RbK3(TeO3)2 in P-3 | r²SCAN | field gradient Vzz (O): 10.6 ×10²¹ V/m² | field gradient's asymmetry (O): 0.08 | quadrupole coupling size (O): 6.54 MHz | highest NQR line (O): 1.96 MHz
SnMgSi₄O₁₀ in No. 130 | r²SCAN | field gradient Vzz (Si): -2.44 ×10²¹ V/m² | field gradient's asymmetry (Si): 0.03
MgZr₄C₂Bi in No. 187 | r²SCAN | field gradient Vzz (Bi): -58.3 ×10²¹ V/m² | field gradient's asymmetry (Bi): 0.00 | quadrupole coupling size (Bi): 594 MHz | highest NQR line (Bi): 99.1 MHz
Zr₄NSe₅ in No. 12 | r²SCAN | field gradient Vzz (N): -1.70 ×10²¹ V/m² | field gradient's asymmetry (N): 0.25 | quadrupole coupling size (N): 0.839 MHz | highest NQR line (N): 0.683 MHz